Computed values

Compound & Space group & Case & Theory & Remark & Result \\
\hline
ZrSiC$_2$ & P3m1 & at 5 GPa & DSH & - & calculated band gap 1.35 eV \\
RbPbSbBr$_5$Cl & P1 & - & revTPSS & doubtful: it includes the strain energy of another functional's geometry & energy of formation -1.11 eV/atom \\